Calculated properties

orthorhombic FeAs$_2$(010)/tetragonal Zr$_3$GeO$_8$(101) heterointerface | r²SCAN+rVV10 with HSE06 band edges | valence offset (film less substrate): 2.81 eV | conduction offset (film less substrate): -1.58 eV
P41212 SiO2(001) on P-3m1 CaZn2P2(0001) | r²SCAN+rVV10 | work of separation: 1.15 J/m² | shortest distance across: 1.86 Å | interface dipole: 2.24 eV
orthorhombic Ru$_2$Si(010)/tetragonal CaGeN$_2$(100) junction | r²SCAN+rVV10 | shortest distance across: 1.96 Å | interface dipole: 2.07 eV
GeI$_2$/MgAl$_2$S$_4$ bilayer | r²SCAN+rVV10 with HSE06 band edges | electron barrier from the lower sheet into the upper: -0.658 eV
rhombohedral NaTmS$_2$(0001)/tetragonal CuGaSe$_2$(101) heterointerface | r²SCAN+rVV10 with HSE06 band edges (remark: 4f levels left out) | valence offset (film less substrate): 1.20 eV | conduction offset (film less substrate): 3.00 eV
cubic AcH$_2$(111)/rhombohedral PdCoO$_2$(01-15) junction | r²SCAN+rVV10 | work of separation: 3.16 J/m² | shortest distance across: 1.58 Å | contact potential: -3.43 eV
In$_{0.5}$Ga$_{0.5}$Sb/In$_{0.1875}$Al$_{0.8125}$Sb interface grown on In$_{0.25}$Al$_{0.75}$Sb(001) | HSE06 + spin-orbit coupling | electron barrier from the first layer into the second: 0.761 eV | hole barrier from the first layer into the second: 0.411 eV | calculated first layer's gap: 0.271 eV | calculated second layer's gap: 1.44 eV
BaSnS$_3$ (Pnma) | r²SCAN+rVV10 | net magnetic moment: 0.00 μB/atom
In$_3$Zr/a-ZrO$_2$ | DFT-r2SCAN (remark: a learned potential made the glass) | work function of the parted electrode: 3.77 eV | unrelaxed work of separation: 1.22 J/m²
cubic Au(100)/cubic ZnSe$_2$(100) junction | r²SCAN+rVV10 | shortest distance across: 2.52 Å | interface dipole: 0.393 eV
Im-3m Fe(110) on I-42d CuGaSe2(110) | r²SCAN+rVV10 (remark: this method failed a lab check: work of separation) | work of separation: 2.07 J/m²
cubic Na$_2$O(110)/cubic SrS(100) heterointerface | r²SCAN+rVV10 with HSE06 band edges | valence offset (film less substrate): -0.657 eV | conduction offset (film less substrate): -0.481 eV
Sc$_3$GaN (Pm-3m) | DFT-r2SCAN | work of adhesion to Mg(0001) by r2SCAN: 1.31 J/m² | wetting ratio with Mg(0001) by r2SCAN: 1.075
Ta$_3$Nb/a-ZrO$_2$ | DFT-r2SCAN (remark: a learned potential made the glass; this method failed a lab check: effective work function on HfO₂) | effective work function: 3.93 eV
rhombohedral CdCN$_2$(11-20)/orthorhombic Ag$_3$PS$_4$(100) junction | r²SCAN+rVV10 | work of separation: 0.565 J/m² | shortest distance across: 2.12 Å | interface dipole: -0.129 eV
cubic HfRu(110)/hexagonal WSe$_2$(0001) junction | r²SCAN+rVV10 (remark: this method failed a lab check: work of separation) | work of separation: 1.16 J/m²
monoclinic BiO$_2$(11-1)/tetragonal HgCdTe$_2$(001) [zincblende (100)] junction | r²SCAN+rVV10 | work of separation: 0.460 J/m² | shortest distance across: 2.00 Å | interface dipole: 0.168 eV
hexagonal Mg(10-10)/hexagonal ZnO(10-10) junction | r²SCAN+rVV10 | shortest distance across: 1.93 Å | interface dipole: -1.09 eV
Im-3m Li(111) on Pm-3m YbPd(111), fit 3 | r²SCAN+rVV10 | work of separation: 2.13 J/m² | shortest distance across: 2.63 Å
Fm-3m Pb(111) on P-6m2 InSe(0001) | r²SCAN+rVV10 | shortest distance across: 3.45 Å | interface dipole: -0.513 eV
Au(111)/Al$_2$O$_3$(0001) (corundum type) interface | r²SCAN+rVV10 (remark: this method failed a lab check: a work of adhesion's change between two substrates) | work of separation: 0.960 J/m² | work of adhesion (at most twice the metal's surface energy): 0.956 J/m² | contact angle: 103 degrees; vs lab value: Au on Al2O3 (α): work of adhesion 0.53 J/m² (solid metal, hydrogen atmosphere, high temperature, contact angle)
monoclinic Y$_2$SiO$_5$(10-1)/trigonal Te(10-10) heterointerface | r²SCAN+rVV10 with HSE06 band edges | valence offset (film less substrate): -3.09 eV | conduction offset (film less substrate): 3.06 eV
P4/nmm LaOCl(001) on P63/mmc WSe2(0001) | r²SCAN+rVV10 with HSE06 band edges | valence offset (film less substrate): -2.93 eV | conduction offset (film less substrate): 1.26 eV
tetragonal CuAl$_2$(101)/trigonal GeO$_2$(10-11) junction | r²SCAN+rVV10 | shortest distance across: 1.75 Å
Fm-3m TiN(100) on Pm-3m SrTiO3(100) | r²SCAN+rVV10 | shortest distance across: 2.00 Å | interface dipole: -1.09 eV
film of RhSi on BeTe(110) | DFT-r2SCAN | interface energy: 1.51 J/m²
WSeTe/WSe$_2$ bilayer | r²SCAN+rVV10 with HSE06 band edges | electron barrier from the lower sheet into the upper: 0.312 eV
orthorhombic Ag$_2$SeO$_4$(001)/trigonal MgBr$_2$(0001) heterointerface | r²SCAN+rVV10 with HSE06 band edges | valence offset (film less substrate): 0.923 eV | conduction offset (film less substrate): -2.50 eV
orthorhombic TlAgTe(100)/hexagonal MoTe$_2$(0001) heterointerface | r²SCAN+rVV10 with HSE06 band edges | valence offset (film less substrate): 0.556 eV | conduction offset (film less substrate): 0.227 eV
Fm-3m Au(111) on P-62m Pd2Si(11-21) | r²SCAN+rVV10 | work of separation: 2.43 J/m² | shortest distance across: 2.44 Å | contact potential: 0.304 eV
TiMo$_5$ (C2/m) | DFT-r2SCAN | smallest cell that fits GaN(0001) within 2%: 123 Å² | strain at the best simple match to GaN(0001): 7.0 %
tetragonal CuGaS$_2$(101)/orthorhombic OsP$_2$(010) heterointerface, fit 2 | r²SCAN+rVV10 with HSE06 band edges | valence offset (film less substrate): 0.0414 eV | conduction offset (film less substrate): 0.848 eV